Computed values

Task: estimate the DFT-r2SCAN result for scandium sesquisulfide (space group R-3c) ((11-20) biaxial strain, ε = -0.8%).
Answer: average volume per atom 21.0 Å3/atom

Task: estimate the vdW-DF3-opt1 result for Zn4Se2STe (space group I-42m).
Answer: enthalpy of formation -0.64 eV per atom

Q: What does DFT-PBEsol give for YScPtPd (space group F-43m)?
A: The electronic DOS in a window of about ±0.2 eV centered on the Fermi energy is 0.630 states/eV per atom, the avg. Fermi velocity vF is 5.860 10⁵ m/s, the VRH shear modulus G is 29.93 GPa, the Hill Young's modulus EH is 83.01 GPa, the C11 is 166.7 GPa and the C12 is 100.3 GPa.

Q: What does DFT-PBEsol give for BiCu2LiS4 (space group I-42m) ((001) biaxial strain, ε = +1.5%)?
A: The lowest ω_opt(Γ) (< 0 if imaginary) is 66.57 cm^-1.

Task: estimate the DFT-HSE06 result for TaCs3S2Po2 (space group Fmm2).
Answer: density 4.738 g/cm3, average nearest-neighbor distance 2.841 Å, a-axis lattice constant 12.32 Å, unit cell dimension b 12.95 Å, lattice constant c 9.330 Å and average distance from the S site to its first coordination shell 2.236 Å

Task: estimate the DFT-PBEsol result for PdRuP (space group F-43m).
Answer: C44 59.88 GPa, Drude plasma energy ħω_p averaged over directions 6.268 eV, orientation-averaged ρλ product 9.571 10⁻¹⁶ Ω m², Voigt-Reuss-Hill Poisson ratio ν_VRH 0.326, longitudinal sound velocity vl (polycrystalline) 6.202 km s⁻¹ and speed of sound (shear waves, polycrystal) 3.153 km s⁻¹

Task: estimate the DFT-HSE06 result for PbAuCs2F6 (space group Fm-3m).
Answer: computed band gap Eg 0.00 eV

Q: What does DFT-r2SCAN give for PbBaS2 (space group Pm)?
A: The lowest ω_opt(Γ) (< 0 if imaginary) is 51.09 cm^-1.